| Compound | Symmetry | Theory | Remark | Formation energy [eV/atom] |
|---|---|---|---|---|
| CsLiZnSe2 | I-4m2 | DFT-LDA | doubtful: it includes the strain energy of another functional's geometry | -1.1 |